Computed values

| Formula | Symmetry | System | Theory | Calculated lowest direct bandgap [eV] |
|---|---|---|---|---|
| Cs2LiSb (010) | Cmcm | 17.5 Å film | HISS | 0.834 |
| Zr2TiS6 | C2/m | - | HSE06+D3 | 1.489 |